Ag2Ga5Al4 [C2/m, No. 12] | r²SCAN | imaginary dielectric function ε_2 (interband only) at 0.5 eV: 210 | imaginary dielectric function ε_2 (interband only) at 0.75 eV: 131 | imaginary dielectric function ε_2 (interband only) at 1 eV: 98 | imaginary dielectric function ε_2 (interband only) at 1.25 eV: 72 | imaginary dielectric function ε_2 (interband only) at 1.5 eV: 50 | imaginary dielectric function ε_2 (interband only) at 2 eV: 24
Sr2Ca3Mg4 [P-3m1, No. 164] | r²SCAN | mean Bader atomic volume of strontium: 25.6 Å³ | mean Bader atomic volume of calcium: 20.8 Å³ | mean Bader atomic volume of magnesium: 51.2 Å³
Rb3Ag2CaBr9 [P-3m1, No. 164] | r2SCAN+rVV10 | C_abs/V of a small sphere in water (400–700 nm): 7.9 μm²/μm³ | C_abs/V of a small sphere in water (700–1350 nm): 22 μm²/μm³
YScH2Br4 [P-6m2, No. 187] | r2SCAN+rVV10 shifted to the HSE06 gap | E_onset (direct absorption, α = 1/μm): 3.76 eV | theoretical onset–gap separation (E_onset − E_gap): 0.00 eV | E_onset (direct absorption, α = 10/μm): 3.78 eV | α_direct at λ = 589 nm: 0.00 per μm | η_max of an ideal 0.5 μm thick solar cell (direct transitions only): 0.4 %